Simulation summary

| crystal | space group | method | HSE06 volume at room temperature including vibrational effects [A^3/atom] | fraction of the positive expansion contribution compensated by NTE modes (mode Grüneisen parameter γ$_i$ < 0) at room temperature, calculated with HSE06 [%] | α$_a$(300 K) from HSE06 [ppm/K] | thermal expansion coefficient along the b axis at room temperature (HSE06) [ppm/K] | c-axis CTE (HSE06, 300 K) [ppm/K] | lowest eigenvalue of the HSE06 thermal expansion tensor α$_{ij}$ at room temperature [ppm/K] |
|---|---|---|---|---|---|---|---|---|
| Mg$_2$Ca$_3$O$_2$N$_2$ | R$\bar{3}$m, #166 | first-order quasi-harmonic phonons in HSE06 (with r²SCAN's k-mesh correction) | 13.62 | 0.00 | 9.4 | 9.4 | 17.6 | 9.4 |